First-principles data

Compound, Space group, Case, Functional, Remark, Relative energy E_rel (reference: Pm ordering) [meV/atom]
HfMoO5, "Cm, no. 8", "ordering with Cm symmetry, 71% of pairs unlike", WC, doubtful: it includes the strain energy of another functional's geometry, -29.89
ordered PbS0.375Se0.625, "Pmm2, no. 25", -, r²SCAN, -, -0.844
Ga4Sb3Bi, Cm, Cm order with 46% unlike pairs, vdW-DF2, -, 0.020
ordered PbSe0.5Te0.5, "P2/m, no. 10", P2/m ordered phase, MACE-MPA-0 (machine-learned potential), -, 0.865
ordered Al0.5Ga0.5As, "Cm, no. 8", -, GFN1-xTB (tight binding), -, -0.195
ordered Ga0.25Al0.75N, "Cc, no. 9", -, SevenNet-0 (machine-learned potential), -, -0.196
ordered Mg0.5Zn0.5O, "Pmm2, no. 25", P-4m2 ordered phase, r²SCAN, -, -1.743